Computed values

| Formula | System | Theory | Remark | d(H–C) of the reacting pair at the TS [angstrom] | d(Y–N) of the reacting pair at the TS [angstrom] | d(N–H) of the reacting pair at the TS [angstrom] | Reacting yttrium–carbon distance at the transition state, shortest of 5 [angstrom] | Longest of 5 reacting Y–C distances in the TS geometry [angstrom] |
|---|---|---|---|---|---|---|---|---|
| amorphous HfO2 with 6.7×10¹⁴ OH/cm² | reaction [C6H5N]H* + Y(MeCp)3 → [C6H5N]Y(MeCp)2* + MeCpH (Y(MeCp)3 = tris(methylcyclopentadienyl)yttrium) at a full inhibitor layer of aniline (bound by aniline + OH* → C6H6N* + H2O; 4.2 per nm²), less one molecule per cell,, cell footprint 1.19 nm² | r2SCAN+rVV10 | an unconfirmed saddle; one patch of a glass that a learned potential made | 1.24 | 2.99 | 1.64 | 2.79 | 3.09 |